Calculated properties

PBEsol gives the silver aluminum telluride AgAlTe2 (R-3m, no. 166) (in the InAlTe2 lattice) a density of states within about 0.2 eV of the Fermi level of 0.451 states/eV per atom, a mean Fermi velocity of 4.392 10⁵ m/s, a Drude plasma energy (mean over directions) of 3.025 eV, a Drude plasma energy (in the basal plane) of 3.179 eV, a Drude plasma energy (along c) of 2.688 eV and a resistivity times mean free path, ρλ (mean over directions) of 27.05 10⁻¹⁶ Ω m².

AM05 gives LaNi2PC (Cmcm, no. 63) (in the LaNi2PN lattice) a density of states within about 0.2 eV of the Fermi level of 0.720 states/eV per atom.

PBEsol gives intermetallic NbMoPd (P4/nmm, no. 129) (biaxial ε_∥ = -1%, (001) plane) a density of states within about 0.2 eV of the Fermi level of 0.664 states/eV per atom, an energy relative to the unstrained cell of 3.076 meV/atom and a mean in-plane stress, positive in tension of -3.308 GPa.

vdW-DF3-opt1 predicts that intermetallic Mg2ScPd (F-43m, no. 216) has a density of states within about 0.2 eV of the Fermi level of 0.871 states/eV per atom and a mean Fermi velocity of 3.546 10⁵ m/s.

SG4 gives rock salt HfC a density of states within about 0.2 eV of the Fermi level of 0.143 states/eV per atom.

rVV10 predicts that PdGeSe4 (P2/m, no. 10) has a density of states within about 0.2 eV of the Fermi level of 0.319 states/eV per atom, a shear modulus (Hill average) of 15.34 GPa, a Young's modulus (Hill average) of 40.86 GPa and a Poisson's ratio (Hill average) of 0.332.

PBEsol gives intermetallic TiTaNb2Mo4 (R-3m, no. 166) a density of states within about 0.2 eV of the Fermi level of 0.902 states/eV per atom, a shear modulus (Hill average) of 61.18 GPa, a Young's modulus (Hill average) of 168.2 GPa, an elastic constant C11 of 300.1 GPa, an elastic constant C12 of 179.0 GPa and an elastic constant C13 of 190.0 GPa.

PBEsol gives intermetallic ZrV2Al2 (P4/mbm, no. 127) a density of states within about 0.2 eV of the Fermi level of 0.902 states/eV per atom, a shear modulus (Hill average) of 66.56 GPa, a Young's modulus (Hill average) of 172.1 GPa, an elastic constant C11 of 200.1 GPa, an elastic constant C12 of 114.8 GPa and an elastic constant C13 of 110.6 GPa.

HSE06 gives intermetallic Sc3NiCu2 (Cmmm, no. 65) a density of states within about 0.2 eV of the Fermi level of 0.497 states/eV per atom.

HSE06+D3(BJ) gives ZrSnS3Te (P3m1, no. 156) a density of states within about 0.2 eV of the Fermi level of 0.182 states/eV per atom.

PBEsol predicts that intermetallic Ru2CuAl6 (P-3m1, no. 164) has a density of states within about 0.2 eV of the Fermi level of 0.424 states/eV per atom, a shear modulus (Hill average) of 39.96 GPa, a Young's modulus (Hill average) of 107.8 GPa, an elastic constant C11 of 176.5 GPa, an elastic constant C12 of 85.89 GPa and an elastic constant C13 of 95.05 GPa.

mBEEF predicts that intermetallic WPt (Pmma, no. 51) has a density of states within about 0.2 eV of the Fermi level of 0.609 states/eV per atom and a mean Fermi velocity of 4.205 10⁵ m/s.

HSE06 predicts that intermetallic Ru3Co2Al5 (P4/mmm, no. 123) has a density of states within about 0.2 eV of the Fermi level of 0.347 states/eV per atom.

r²SCAN+SOC predicts that Zr4B2SbS (P-6m2, no. 187) has a density of states within about 0.2 eV of the Fermi level of 0.403 states/eV per atom.

LDA gives the potassium mercury oxide K6Hg3O (C2/m, no. 12) a density of states within about 0.2 eV of the Fermi level of 0.546 states/eV per atom.

HSE06 predicts that intermetallic NiIr3 (Pm-3m, no. 221) (remark: doubtful) has a density of states within about 0.2 eV of the Fermi level of 0.561 states/eV per atom.